Calculated properties

The (100) surface of Cu2CdSiS4 (I-42m) (5.4 Å film) was studied in HISS, where its calculated bandgap equals 2.34 eV. As measured, bulk Cu2CdSiS4 (orthorhombic, Pmn21) has a band gap of 2.45 eV.

Pb₂Pt(100) (I4/mcm) (10.5 Å thick film) was studied in r2SCAN meta-GGA, where its calculated bandgap equals 0.00 eV.